* Th4CSe3 (R-3m, #166): anisotropic Eliashberg theory in PBEsol Tc (aniso. Eliashberg) 0.2 K
* La2Y (P63/mmc): anisotropic Eliashberg theory in PBEsol Tc (aniso. Eliashberg) 9.7 K
* scandium nickel borocarbide (I4/mmm, #139): anisotropic Eliashberg theory in PBEsol Tc (aniso. Eliashberg) 15.8 K [experimental value: superconducting temperature = 15 K (LuNi2B2C type)]
* HoRuB2 (Pnma): anisotropic Eliashberg theory in PBEsol Tc (aniso. Eliashberg) 16.4 K
* Ti3NbN4 (I4/mmm, #139): anisotropic Eliashberg theory in PBEsol Tc (aniso. Eliashberg) 18.1 K
* cubic rhenium trioxide (Pm-3m, #221): anisotropic Eliashberg theory in PBEsol Tc (aniso. Eliashberg) 0.0 K
* Sc3ZrNb2N6 (Cmcm, #63): anisotropic Eliashberg theory in PBEsol Tc (aniso. Eliashberg) 1.2 K
* LiIn4Se5 (I4/m, #87): anisotropic Eliashberg theory in PBEsol Tc (aniso. Eliashberg) 2.6 K
* ordered Ba0.75Sr0.25Si2 (P-3m1, #164): anisotropic Eliashberg theory in PBEsol Tc (aniso. Eliashberg) 0.0 K
* Chevrel phase CaMo6S8: anisotropic Eliashberg theory in PBEsol Tc (aniso. Eliashberg) 10.5 K [experimental value: superconducting temperature = 8 K (Chevrel phase)]